* LaY3Al4O12 [R32]: HSE computed E_g^SOC 6.49 eV
* LaIrSn [Pnma]: r²SCAN computed E_g^SOC 0.00 eV
* BaAuZnGe2 [I-4m2]: r²SCAN computed E_g^SOC 0.00 eV
* Au5Sn4Sb [R-3m]: HSE computed E_g^SOC 0.00 eV
* Ni3RhIr2 [Fddd]: r²SCAN computed E_g^SOC 0.00 eV
* Ca3TaO6 [R-3]: r²SCAN computed E_g^SOC 0.00 eV
* CrAm2O4 [I4/mmm]: r2SCAN+U computed E_g^SOC 0.00 eV
* CePtAl5 [P4/mmm]: r²SCAN computed E_g^SOC 0.00 eV
* WMoRuPt [Pmmm]: r²SCAN computed E_g^SOC 0.00 eV
* Mg2Pt2Zn3 [C2/m]: r²SCAN computed E_g^SOC 0.00 eV
* BaIr2In5 [Immm]: r²SCAN computed E_g^SOC 0.00 eV
* Tl3ThNp2Te6 [C2/m]: r2SCAN+rVV10 computed E_g^SOC 0.00 eV
* Nb6Rh5Ir [Immm]: r²SCAN computed E_g^SOC 0.00 eV
* Mg6CoSn2 [P-62m]: r²SCAN computed E_g^SOC 0.00 eV
* ThGeN [P21/m]: HSE computed E_g^SOC 0.00 eV
* Pu2Ir5B4 [Fmmm]: r²SCAN computed E_g^SOC 0.00 eV
* Zr2TiAuC [P4/mmm]: r²SCAN computed E_g^SOC 0.00 eV
* Zr3TaC2N2 [R-3m]: r²SCAN computed E_g^SOC 0.00 eV
* K4MnNp3O12 [Im-3m]: r2SCAN+U computed E_g^SOC 1.48 eV
* Ba2AgAuAs2 [P-6m2]: HSE computed E_g^SOC 0.00 eV
* Hf4Ru5Sn [P4/mmm]: r²SCAN computed E_g^SOC 0.00 eV
* Ti4TaMo [C2/m]: r²SCAN computed E_g^SOC 0.00 eV
* ThNiSi [I4_1md]: r²SCAN computed E_g^SOC 0.00 eV
* PdSn4As2 [C2/m]: HSE computed E_g^SOC 0.00 eV